Compound	Symmetry	Case	Theory	Remark	Result	lab value
AlB2-type MgB2	-	at 300 K	DFT-r2SCAN	metallic, and in good metals electrons carry most of the heat; the lattice part leaves out scattering by electrons, so may be too high	electronic part of the thermal conductivity at 300 K derived from the electrical resistivity via the W–F law 110 W/mK; κ_lat (a axis) 61 W/mK; κL along b 61 W/mK; phonon thermal conductivity parallel to c 27 W/mK	-
MnP-type PdSi	-	at 300 K	DFT-r2SCAN	metallic, and in good metals electrons carry most of the heat; the lattice part leaves out scattering by electrons, so may be too high	electronic part of the thermal conductivity at 300 K derived from the electrical resistivity via the W–F law 49 W/mK; lattice heat conductivity 6.7 W/mK; isotopically pure κph 6.8 W/mK; polycrystalline lattice thermal conductivity (100 nm grain size) 4.4 W/mK; phononic thermal diffusivity 2.6 mm²/s; constant-volume volumetric heat capacity ρc_v 2.55 MJ/(m³ K); anharmonic phonon linewidth as a percentage of phonon frequency (weighted by heat capacity) 1.6	-
orthorhombic Ni2Si	Pnma	at 300 K	DFT-r2SCAN	metallic, and in good metals electrons carry most of the heat; the lattice part leaves out scattering by electrons, so may be too high	electronic part of the thermal conductivity at 300 K derived from the electrical resistivity via the W–F law 40 W/mK; lattice heat conductivity 4.6 W/mK; isotopically pure κph 4.7 W/mK; polycrystalline lattice thermal conductivity (100 nm grain size) 3.7 W/mK; phononic thermal diffusivity 1.3 mm²/s; constant-volume volumetric heat capacity ρc_v 3.44 MJ/(m³ K); anharmonic phonon linewidth as a percentage of phonon frequency (weighted by heat capacity) 2.3	thermal conductivity 25 W/(m K) (298 K)
ZrGe	Pnma	at 300 K	DFT-r2SCAN	metallic, and in good metals electrons carry most of the heat; the lattice part leaves out scattering by electrons, so may be too high	electronic part of the thermal conductivity at 300 K derived from the electrical resistivity via the W–F law 27 W/mK; lattice heat conductivity 18 W/mK; isotopically pure κph 20 W/mK; polycrystalline lattice thermal conductivity (100 nm grain size) 12 W/mK; phononic thermal diffusivity 8.6 mm²/s; constant-volume volumetric heat capacity ρc_v 2.07 MJ/(m³ K); anharmonic phonon linewidth as a percentage of phonon frequency (weighted by heat capacity) 0.44	-
monoclinic Hf2Te	C2/m	at 300 K	DFT-r2SCAN	metallic, and in good metals electrons carry most of the heat; the lattice part leaves out scattering by electrons, so may be too high	electronic part of the thermal conductivity at 300 K derived from the electrical resistivity via the W–F law 6.3 W/mK; lattice heat conductivity 3.2 W/mK; isotopically pure κph 3.3 W/mK; polycrystalline lattice thermal conductivity (100 nm grain size) 2.2 W/mK; phononic thermal diffusivity 1.9 mm²/s; constant-volume volumetric heat capacity ρc_v 1.67 MJ/(m³ K); anharmonic phonon linewidth as a percentage of phonon frequency (weighted by heat capacity) 0.74	-
Nb3Te4	P63/m	at 300 K	r2SCAN+rVV10	metallic, and in good metals electrons carry most of the heat; the lattice part leaves out scattering by electrons, so may be too high	r²SCAN Wiedemann-Franz electronic thermal conductivity κel at 300 K 1.6 W/mK; κ_lat (a axis) 2.2 W/mK; κL along b 2.2 W/mK; phonon thermal conductivity parallel to c 4.8 W/mK	-
alpha-Ta5Si3	-	at 300 K	DFT-r2SCAN	metallic, and in good metals electrons carry most of the heat; the lattice part leaves out scattering by electrons, so may be too high	electronic part of the thermal conductivity at 300 K derived from the electrical resistivity via the W–F law 9.9 W/mK; lattice heat conductivity 34 W/mK; isotopically pure κph 35 W/mK; polycrystalline lattice thermal conductivity (100 nm grain size) 13 W/mK; phononic thermal diffusivity 15 mm²/s; constant-volume volumetric heat capacity ρc_v 2.32 MJ/(m³ K); anharmonic phonon linewidth as a percentage of phonon frequency (weighted by heat capacity) 0.21	thermal conductivity 9.96 W/(m K) (293 K)
hexagonal Hf2S	P63/mmc	at 300 K	DFT-r2SCAN	metallic, and in good metals electrons carry most of the heat; the lattice part leaves out scattering by electrons, so may be too high	electronic part of the thermal conductivity at 300 K derived from the electrical resistivity via the W–F law 17 W/mK; κ_lat (a axis) 45 W/mK; κL along b 45 W/mK; phonon thermal conductivity parallel to c 31 W/mK	-
face-centered cubic Ir	-	at 300 K	DFT-r2SCAN	metallic, and in good metals electrons carry most of the heat; the lattice part leaves out scattering by electrons, so may be too high	electronic part of the thermal conductivity at 300 K derived from the electrical resistivity via the W–F law 160 W/mK; lattice heat conductivity 56 W/mK; isotopically pure κph 59 W/mK; polycrystalline lattice thermal conductivity (100 nm grain size) 32 W/mK; phononic thermal diffusivity 20 mm²/s; constant-volume volumetric heat capacity ρc_v 2.80 MJ/(m³ K); anharmonic phonon linewidth as a percentage of phonon frequency (weighted by heat capacity) 0.24	thermal conductivity 1.49 W/(cm K) (fcc, 298 K)
hexagonal TaRu7	P-6m2	at 300 K	DFT-r2SCAN	metallic, and in good metals electrons carry most of the heat; the lattice part leaves out scattering by electrons, so may be too high	electronic part of the thermal conductivity at 300 K derived from the electrical resistivity via the W–F law 31 W/mK; lattice heat conductivity 13 W/mK; isotopically pure κph 15 W/mK; polycrystalline lattice thermal conductivity (100 nm grain size) 9.2 W/mK; phononic thermal diffusivity 4.6 mm²/s; constant-volume volumetric heat capacity ρc_v 2.78 MJ/(m³ K); anharmonic phonon linewidth as a percentage of phonon frequency (weighted by heat capacity) 0.33	-
tetragonal Mo3B2	P4/mbm	at 300 K	DFT-r2SCAN	metallic, and in good metals electrons carry most of the heat; the lattice part leaves out scattering by electrons, so may be too high	electronic part of the thermal conductivity at 300 K derived from the electrical resistivity via the W–F law 34 W/mK; lattice heat conductivity 32 W/mK; isotopically pure κph 76 W/mK; polycrystalline lattice thermal conductivity (100 nm grain size) 17 W/mK; phononic thermal diffusivity 11 mm²/s; constant-volume volumetric heat capacity ρc_v 2.90 MJ/(m³ K); anharmonic phonon linewidth as a percentage of phonon frequency (weighted by heat capacity) 0.14	-
InBi	P4/nmm	at 300 K	r2SCAN+rVV10	metallic, and in good metals electrons carry most of the heat; the lattice part leaves out scattering by electrons, so may be too high	r²SCAN Wiedemann-Franz electronic thermal conductivity κel at 300 K 15 W/mK; κ_lat (a axis) 1.8 W/mK; κL along b 1.8 W/mK; phonon thermal conductivity parallel to c 1.0 W/mK	thermal conductivity 0.011 W/(cm K)
orthorhombic PdSn4	Ccce	at 300 K	DFT-r2SCAN	metallic, and in good metals electrons carry most of the heat; the lattice part leaves out scattering by electrons, so may be too high	electronic contribution to the thermal conductivity (WF law, PBEsol, 300 K) 32 W/mK; lattice heat conductivity 1.6 W/mK; isotopically pure κph 1.6 W/mK; polycrystalline lattice thermal conductivity (100 nm grain size) 1.1 W/mK; phononic thermal diffusivity 0.93 mm²/s; constant-volume volumetric heat capacity ρc_v 1.68 MJ/(m³ K); anharmonic phonon linewidth as a percentage of phonon frequency (weighted by heat capacity) 3.2	-
tetragonal RhSn2	I4/mcm	at 300 K	DFT-r2SCAN	metallic, and in good metals electrons carry most of the heat; the lattice part leaves out scattering by electrons, so may be too high	electronic part of the thermal conductivity at 300 K derived from the electrical resistivity via the W–F law 39 W/mK; lattice heat conductivity 2.5 W/mK; isotopically pure κph 2.5 W/mK; polycrystalline lattice thermal conductivity (100 nm grain size) 1.9 W/mK; phononic thermal diffusivity 1.2 mm²/s; constant-volume volumetric heat capacity ρc_v 2.04 MJ/(m³ K); anharmonic phonon linewidth as a percentage of phonon frequency (weighted by heat capacity) 3.4	-
tetragonal MoB	I41/amd	at 300 K	DFT-r2SCAN	metallic, and in good metals electrons carry most of the heat; the lattice part leaves out scattering by electrons, so may be too high	electronic part of the thermal conductivity at 300 K derived from the electrical resistivity via the W–F law 55 W/mK; lattice heat conductivity 42 W/mK; isotopically pure κph 75 W/mK; polycrystalline lattice thermal conductivity (100 nm grain size) 20 W/mK; phononic thermal diffusivity 14 mm²/s; constant-volume volumetric heat capacity ρc_v 2.96 MJ/(m³ K); anharmonic phonon linewidth as a percentage of phonon frequency (weighted by heat capacity) 0.26	-
hexagonal ScTe	P63/mmc	at 300 K	DFT-r2SCAN	metallic, and in good metals electrons carry most of the heat; the lattice part leaves out scattering by electrons, so may be too high	electronic part of the thermal conductivity at 300 K derived from the electrical resistivity via the W–F law 9.0 W/mK; grain-interior phonon thermal conductivity parallel to a at 100 nm grain size 2.7 W/mK; single-grain lattice thermal conductivity κl (b axis, 100 nm grain) 2.7 W/mK; lattice thermal conductivity along the c axis within a single 100 nm grain 4.6 W/mK	-